[transition-state theory on rev-vdW-DF2//r2SCAN+rVV10 (no better than guessing on published processes)] clean Cu(111) vs. amorphous HfO2 with 6.7 OH/nm², initial uptake of (cyclopentadienyl)tris(dimethylamido)hafnium with no inhibitor, at 10 Pa precursor (remark: this method missed its lab check on sticking probabilities; first steps on ideal surfaces, not a film's selectivity; one patch of a glass that a learned potential made; this approach missed its lab check on selectivity; uptake on Cu(111) may be too high): log10 of the Cu(111)/HfO2 uptake rate ratio at 150 °C = -1.6, log10 of the Cu(111)/HfO2 uptake rate ratio at 250 °C = -2.5, log10 of the Cu(111)/HfO2 uptake rate ratio at 350 °C = -2.8